Simulation summary

## ordered Hf₀.₄Ti₀.₆N (No. 139)
LDA results
formation energy per atom: -2.4 eV/atom

## alpha-ditantalum carbide (No. 164), -0.5% (0001) biaxial strain
revPBE results
remark: doubtful: the k-mesh, or the interpolation on it, may be too coarse
electronic DOS in a window of about ±0.2 eV centered on the Fermi energy: 0.237 states/eV per atom
average electron speed at the Fermi level: 4.118 10⁵ m/s